Calculated properties

Q: What does GGA-PBEsol give for diffusion of interstitial vanadium in zircon-type hafnium silicate (path: the lowest for long-range travel along one line, charge +2) (remark: the supercell may bias an open shell's anisotropy; not checked against measurements)?
A: The biaxial strain sensitivity of the activation energy for migration, (001) plane, tension positive is -107 meV/%, the minimum strain derivative of the migration barrier over orientations, uniaxial stress along [100] (tensile strain positive) is -56 meV/% and the highest change in migration barrier per unit tensile strain over all orientations, uniaxial stress along [100] is -45 meV/%.

Task: estimate the GGA-PBEsol result for a 5-atom Re cluster on bare rutile TiO2(110) (lowest form found, unreacted with the surface) (remark: the same calculation in r2SCAN+rVV10 missed its lab check; rests on an intact structure that is metastable against reacting with the surface; depends on the slab's thickness).
Answer: −E_form per atom of the adsorbed cluster, relative to isolated adatoms (positive = stable) 2.45 eV and energy to remove one atom from the cluster as an isolated adatom 3.45 eV

Task: estimate the r2SCAN-D4//ωB97X-D3(BJ) result for the gas-phase ligand exchange Pt(CH3)2(cod) + SiCl4 → Pt(CH3)(cod)Cl + SiCl3CH3 (cod: 1,5-cyclooctadiene) (remark: not checked against measurements; part of the path wasn't followed, so the barrier may be higher).
Answer: enthalpy of activation at 298 K (singlet pathway, from separated reactants) 126.4 kJ/mol

Q: What does r2SCAN+rVV10 give for one He atom in a-SiO_x with x = 1.5 (simulation cell: Si₄₄O₆₆) (at one cell's bottleneck, in a ring of 10 Si and 9 O atoms, centred 2.55 Å from the nearest atom of the undisturbed glass, closest contact He to O 2.58 Å) (remark: not checked against measurements; the glass is a bond-switching model)?
A: The percolation barrier for permeation through the glass, measured from the free gas is 0.04 eV, the bottleneck energy of the easiest diffusion path through the glass, relative to the most stable site is 0.08 eV and the ΔZPE (permeation barrier) is 0.03 eV.